Calculated properties

* LiScPdGe (space group P-43m), -1.5% biaxial strain in the (111) plane: r2SCAN cell parameter a 6.359 Å, density ρ 5.968 g/cc, mean nearest-neighbour distance 2.627 Å, shortest Ge–neighbor distance in the first coordination shell 2.458 Å, d_max from Ge to its first coordination shell 2.882 Å, ε_zz (z normal to the (111) plane) 1.374 %